Simulation summary

According to r2SCAN meta-GGA, Ta4NbV3C8 (Pmm2, No. 25) has a unit-cell edge length a of 3.094 Å, a b of 8.728 Å and a c lattice constant of 6.169 Å.
According to r²SCAN+rVV10, a sheet of Ge6SnSe8 (R-3) (1 layer) has a hole effective mass m_h* harmonically averaged over directions of 0.530 m_e.
At the r2SCAN meta-GGA level, the (1 0 0) face of Au3AgSn2 (Cmcm, No. 63) (12.0 Å film) shows a calculated band gap of 0.00 eV.
At the DFT (PBEsol) level, Nb substituting for Ti in ScTiIrCo (F-43m) (1 in 8) shows a unit-cell edge length a of 6.179 Å, an average bond length at the dopant site (8 nearest neighbors) of 2.684 Å and a change in average atomic volume of 0.631 %.
At the DFT (PBEsol) level, Cd_Cu in BeCu2SiTe4 (I-42m, No. 121) (12.5% Cd) shows a calculated E_LUMO − E_HOMO of 0.000 eV.
According to DFT-LDA, Pt_Fe in D019 Fe3Ga (16.7% Pt) has an electronic DOS in a window of about ±0.4 eV centered on the Fermi energy of 0.898 states/eV per atom, a spin polarisation in the vicinity of the Fermi level of -13.88 %, a total magnetic moment per cell of 10.7 μB and a highest spin moment of any atom of 2.179 μB.
At the r2SCAN meta-GGA level, the (0 0 1) face of B1 CrN (4.1 Å film) (remark: not the ground state; doubtful) shows a WF of 3.63 eV.
According to AM05, NbW3Pt2Al6 (R3m, No. 160) (remark: doubtful: it includes the strain energy of another functional's geometry) has a ΔE_mix vs. R-3m W2PtAl3 and R-3m Nb2PtAl3 of -15.98 meV/atom.